LAK on r2SCAN geometries run on InGaZnO₄ quenched into the amorphous state at 3 K ps⁻¹, O atom (bonded to 1 In and 2 Zn; 1.68 Å from the defect) at interstitial H (charge +1; as a hydroxyl; nearest metals Zn at 2.4 Å, Zn at 2.4 Å, In at 2.6 Å, Zn at 2.7 Å and In at 2.9 Å) (remark: such values missed their lab check; a learned potential made the glass) finished: ¹⁷O quadrupolar coupling constant C_Q = -3.33 MHz
ωB97M-V/SMD//B3LYP-D4 run on the aqueous cleavage of the Si-O bond of Si(CH3)2F-OSiH3 (a cluster model of a low-k organosilicate) by HF, 3 further explicit waters, etchant at 1 mol/L, associative path (remark: this method missed its lab check; the change with temperature is unreliable) finished: Gibbs free energy barrier at 80 °C (largest rise from the reactants or any preceding minimum) = 78.3 kJ mol⁻¹, log10(k_Eyring/s⁻¹) per bond at 80 °C with 1 mol/L etchant = 1.3
transition-state theory on r2SCAN+rVV10 run on Mo native oxide, modeled as a-MoO₃ with 4.1 OH/nm², reaction O-H* + Ru(EtCp)(NC4H4) → O-Ru(NC4H4)* + EtCpH (Ru(EtCp)(NC4H4) = (ethylcyclopentadienyl)(pyrrolyl)ruthenium), in-plane cell area 1.46 nm², pressure of the gas 10 Pa (remark: this method missed its lab check on sticking probabilities; one patch of a glass that a learned potential made; with estimated vibrations) finished: log10 of the forward prefactor in s⁻¹ at 250 °C, with the adsorbed state as the initial state = 12.6, log k (base 10, k in s⁻¹) for the surface reaction from the adsorbed state at 250 °C = -2.2
PBE0-D3(BJ) run on the gas-phase reaction Ba(NEtMe)2 → Ba(NHMe)(NEtMe) + C2H4 (remark: not checked against measurements) finished: reaction enthalpy at 298 K = 97.7 kJ mol⁻¹, ΔS of reaction at T = 298 K and p = 1 bar = 170 J/(mol K)
r2SCAN+rVV10 run on hydroxylated α-Al₂O₃(11̄02) surface with 4.1 terminal and 4.1 bridging OH groups per nm², band of the bend of OH bonded to three Al (the higher in wavenumber of 2 such; 5 modes per cell), cell area 1.2 nm² (remark: such values missed their lab check in r2SCAN+rVV10) finished: harmonic vibrational frequency (intensity-weighted average) = 1239 1/cm, harmonic wavenumber after deuteration (H → D) = 912 1/cm
r2SCAN with HSE06 band edges run on zirconia (P4₂/nmc), K_Zr finished: zero-phonon line for electron capture in charge state -1 = 3.52 eV, relaxation energy for electron capture in charge state -1 = 3.28 eV, average phonon energy ⟨ħω⟩ for electron trapping at a defect of charge -1 = 65 meV, lower-bound estimate of the Huang–Rhys parameter S for electron trapping in charge state -1 = 50.3, classical electron capture barrier for charge state -1 = 0.00 eV
r2SCAN+rVV10 run on β-Si₃N₄ (0001) surface with NH₂ and NH densities of 6.0 and 6.0 nm⁻², respectively, reaction N-H* + Si(OEt)4 → N-Si(OEt)3* + EtOH (first ligand exchange), 1.50 nm² surface cell (remark: not checked against measurements) finished: adsorption energy before reaction (negative if bound) = -0.85 eV, energy of the separated products relative to the separated reactants = -0.12 eV, E_rxn at the most stable site found (separated products vs. separated reactants) = -0.24 eV, reaction energy from separated reactants to adsorbed products, before desorption = -0.42 eV, E_des of the gaseous product = 0.30 eV
LDA run on polar Pca2₁ phase of Hf₀.₅Zr₀.₅O₂ with 6.25 cat.% Y and compensating vacancies on 1.56% of O sites, coherent with the (111) plane of the polar phase at -3% biaxial strain, in its own most stable orientation, one SQS supercell (Hf₁₅Zr₁₅Y₂O₆₃) (remark: not checked against measurements) finished: energy difference from the polar Pca2_1 film, E − E_film(Pca2_1) = -1.1 meV per formula unit